Calculations on Ti3CuN (P63/mmc) with MS2 yield a volume of 13.2 Å³ per atom. With PBEsol, we obtain for AgZn2AlSe4 (I-42m) a volume of 23.2 Å³ per atom. Calculations on monoclinic OsInO₄ (No. 14) with r²SCAN (remark: doubtful: the cells may be in different spin or electronic states, so their differences needn't come from the stated change) yield a volume of 11.8 Å³ per atom. With PBEsol, we obtain for orthorhombic Mn₃Fe₂NiAl₆ (No. 65) a volume of 12.0 Å³ per atom.